DFT results

* InGaZnO4 (amorphous, low density, 5.24 g/cm³), O atom (bonded to 2 In and 2 Zn at 1.89 to 2.38 Å), quenched sample no. 3, free of defects: r2SCAN with semicore states (remark: such values missed their lab check; a learned potential made the glass) oxygen-17 quadrupolar coupling C_Q -2.20 MHz